When Ta2CrFe in P4/mmm is calculated with SevenNet-0 (machine-learned potential), the lowest optical phonon at the zone centre (negative if imaginary) is 83.99 cm⁻¹.
When TiTaNbIr in F-43m (-1.5% biaxial strain in the (001) plane) is calculated with DFT-HSE06, the lowest optical phonon at the zone centre (negative if imaginary) is 159.0 cm⁻¹.